According to PBEsol ΔSCF on r²SCAN+rVV10 geometries, a C atom (in C5H14OSbSiTe; bonded to 3 H and C) of the adsorbed product of the step O-Sb(OEt)2* + Te(SiMe3)2 → O-Sb(OEt)(Te(SiMe3))* + SiMe3(OEt) (earlier: Sb(OEt)3 binds at O-H and loses OEt as EtOH) on low-cristobalite SiO2 (101) facet terminated by single silanols at 4.9/nm² (0.61 nm⁻² coverage) (remark: its lab check passed, but had no case like this; the product may have lower forms; less sure, as electrons probably drifted into a level that the hole pulls down) has an EB(C 1s) (adsorbate-free surface E_vac = 0, calibrated to one experimental line) of 290.27 eV.